Calculated properties

crystal & case & theory & remark & result \\
\hline
BPSG (Si$_{28}$B$_6$P$_4$O$_{75}$ model, Si:B:P = 14:3:2) & reaction Si-O + HBr → Si-Br + H-O of one molecule with one Si-O bond, for one 1.62 Å Si–O bond chosen for its low-energy transition state, attacked Si coordinated by 4 O, leaving O by 2 Si, Si–O–Si angle 137° & rev-vdW-DF2 on r2SCAN+rVV10 geometries & barely checked against measurements; the glass is a bond-switching model; probably about 0.2 eV too low, to judge by coupled cluster on molecules & transition state energy E$_{TS}$ (referenced to the free gas and pristine glass) 0.83 eV; activation barrier ΔE‡ referenced to the molecule's most stable precursor state at the bond 1.22 eV \\
Si$_{52}$N$_{56}$H$_{16}$ model of Si-rich a-SiN:H with 13% hydrogen content & reaction Si-Si + HCl → Si-Cl + H-Si of one molecule with one Si-Si bond, d(Si–Si) = 2.43 Å, site selected for a low-lying TS, attacked Si (3 N + 1 Si), leaving Si (1 H + 2 N + 1 Si, at 106°, 110° and 117° to the bond) & rev-vdW-DF2 on r2SCAN+rVV10 geometries & barely checked against measurements; the glass is a bond-switching model; probably about 0.2 eV too low, to judge by coupled cluster on molecules; the highest of 2 saddles; the attacked bond doesn't fully break; a higher saddle may lie on the way & transition state energy E$_{TS}$ (referenced to the free gas and pristine glass) 0.81 eV; activation barrier ΔE‡ referenced to the molecule's most stable precursor state at the bond 1.24 eV \\
non-crystalline SiOCN with 11 atom % H (represented by Si$_{40}$O$_{40}$N$_{18}$C$_{10}$H$_{14}$) & reaction Si-O + H2S → Si-SH + H-O of one molecule with one Si-O bond, at one 1.68 Å bond picked for a low product, with the attacked Si bonded to 2 O, 1 N and 1 C, and the leaving O to 2 Si at an angle of 153° to the bond & r2SCAN on r2SCAN+rVV10 geometries & barely checked against measurements; the glass is a bond-switching model; probably about 0.2 eV too low, to judge by coupled cluster on molecules & transition state energy E$_{TS}$ (referenced to the free gas and pristine glass) 1.77 eV; activation barrier ΔE‡ referenced to the molecule's most stable precursor state at the bond 2.08 eV \\
hydroxylated (101) surface of α-cristobalite SiO$_2$, 4.9 OH nm⁻², all single silanols & reaction O-AlMeCl* + OH → O-AlCl(OH)* + Me (ligand's substitution by a radical; following O-H* + AlMe2Cl → O-AlMeCl* + CH4; the grafted Al is bonded to one O and one OH of the surface), 1.63 nm² surface cell & r2SCAN+rVV10 & not checked against measurements; a barrierless path may exist; the saddle may be that of another motion & relative energy of the transition state (zero = separated reactants) -1.46 eV; E$_a$,rev (from adsorbed products) 0.68 eV \\
Nb$_2$O$_5$ (amorphous) & reaction Nb-O + H2S → Nb-SH + H-O of one molecule with one Nb-O bond, single 3.39 Å bond picked for low TS energy, attacked Nb 5-fold coordinated by O, leaving O 2-fold coordinated by Nb with its other bonds at 113° and 134° to this one & r2SCAN+rVV10 & barely checked against measurements; a learned potential made the glass; other bonds change too; probably about 0.2 eV too low, to judge by coupled cluster on molecules; the search is unsure in glasses with a metal; the attacked bond doesn't fully break; a higher saddle may lie on the way; counted from a lower form of the glass & transition state energy E$_{TS}$ (referenced to the free gas and pristine glass) -0.08 eV \\
porous OSG (SiCOH) with CH3/Si = 2/3 (Si$_{27}$C$_{18}$O$_{45}$H$_{54}$ cell) & reaction Si-O + H2S → Si-SH + H-O of one molecule with one Si-O bond, one bond chosen as representative, 1.62 Å long, coordination 3 O + 1 C at the attacked Si and 2 Si at the leaving O, angle at that O 141° & rev-vdW-DF2 on r2SCAN+rVV10 geometries & barely checked against measurements; the glass is a bond-switching model; probably about 0.2 eV too low, to judge by coupled cluster on molecules & transition state energy E$_{TS}$ (referenced to the free gas and pristine glass) 1.63 eV; activation barrier ΔE‡ referenced to the molecule's most stable precursor state at the bond 1.91 eV \\
a-SiC:H with 42 at.% H (modeled as Si$_{40}$C$_{44}$H$_{60}$) & reaction Si-Si + H2S → Si-SH + H-Si of one molecule with one Si-Si bond, one 2.4 Å bond screened for low saddle-point energy, nearest neighbours 3 C plus 1 Si for the attacked Si and 3 C plus 1 Si for the leaving Si, whose remaining bonds lie 96°, 101° and 118° from this one & r2SCAN+rVV10 & barely checked against measurements; the glass is a bond-switching model; other bonds change too; probably about 0.2 eV too low, to judge by coupled cluster on molecules & transition state energy E$_{TS}$ (referenced to the free gas and pristine glass) 0.89 eV; activation barrier ΔE‡ referenced to the molecule's most stable precursor state at the bond 1.18 eV \\
a-Si$_3$N$_4$ (NH$_2$ areal density = 4.3 nm⁻², NH areal density = 4.3 nm⁻²) & etch step (*N)2(*NH)Si(NH2) + HF(g) + NH3(g) → (*N)2(*NH)SiF + NH3(g) + NH3(g) (HF replacing NH2, with NH3 as the proton's relay), Si site with initial Si-N bond lengths of 1.71, 1.71, 1.81 and 1.85 Å, cleavage of the 1.71 Å bond, 1.16 nm² surface cell & rev-vdW-DF2//r2SCAN+rVV10 & r2SCAN+rVV10 missed its lab check on barriers; its edge-sharing tetrahedra may be unusually reactive; one patch of a glass that a learned potential made; one site of one small amorphous model; the surface is metastable, as it has a lower form & transition state energy E$_{TS}$ referenced to the free reactants -0.54 eV; E$_a$,rev (from adsorbed products) 1.09 eV \\